Within r²SCAN+rVV10, NaAlS2 (I4/mcm) is found to have a calculated density of 2.42 g cm⁻³, an E_hull (compound itself excluded from the hull) of 31 meV atom⁻¹ and an E_coh of 4.14 eV/atom.
Within r²SCAN+rVV10, BaCdSbH (No. 129) is found to have a lowest phonon frequency ω_min across Γ (acoustic modes excluded) and the cell-doubling q-points in vdW-inclusive r2SCAN of 31 cm^-1.
Within anisotropic Eliashberg theory in PBEsol, TiNbIn (No. 194) is found to have a critical temperature within the anisotropic Migdal–Eliashberg formalism of 0.0 K.
Cs2NaSbF6 (No. 225) was studied in r²SCAN, harmonic, where its softest optical mode frequency at the Γ point (r2SCAN, negative for an unstable mode) equals 69 cm^-1, its ω_max(Γ) (r2SCAN, no LO-TO splitting) equals 443 cm^-1, its lowest cell-doubling phonon frequency (r2SCAN, negative if imaginary) equals -83 cm^-1, its wavenumber of the largest imaginary mode at the r²SCAN level (written as negative, 0 if absent) equals -83 cm^-1 and its maximum phonon wavenumber at the r2SCAN level equals 443 cm^-1.
MgIn2 (No. 141) was studied in DFT (r2SCAN), where its formation energy per atom equals -0.1 eV/atom.
CaGa3 (No. 141) was studied in r²SCAN+rVV10, where its magnetic moment per atom equals 0.0 μB per atom.
LiAgCl2 (No. 123) was studied in DFT (r2SCAN), where its formation energy per atom equals -1.3 eV/atom.
Within hybrid DFT (HSE06), LiHg2TaF8 (No. 15) is found to have an ε∞ of 2.36, a frequency of the lowest-lying optic mode at the zone centre of -36 cm^-1 and a maximum zone-center phonon frequency with LO-TO splitting of 698 cm^-1.